First-principles data

Q: What does r2SCAN on HSE06 geometries give for a F<sub>O</sub>-Sc<sub>Zr</sub> pair in monoclinic zirconium dioxide (charge +1, spin 1/2, on the O site with 3 Zr at a mean 2.09 Å, about C1 symmetry, nucleus: Zr with 7 O at 2.04 to 2.26 Å, 2.26 Å from the atom with the most spin) (remark: the isotropic part is numerically unsure by about 3 MHz; the isotropic part lacks core polarization; in a test radical the isotropic part was over 25% off the all-electron value)?
A: The a<sub>iso</sub>(⁹¹Zr) is 8.05 MHz.

Task: estimate the DD-PBE0 on HSE06 geometries result for a Mg<sub>Hf</sub>-Sr<sub>Hf</sub> pair in HZO in Pc (polar orthorhombic phase, Hf and Zr in alternate (001) planes, charge -1, spin 1/2, about C1 symmetry, nucleus: Zr with 7 O at 2.04 to 2.50 Å, 3.46 Å from the atom with the most spin) (remark: this charge is never the stable one; the isotropic part is numerically unsure by about 3 MHz; the isotropic part lacks core polarization).
Answer: a<sub>iso</sub>(⁹¹Zr) 4.87 MHz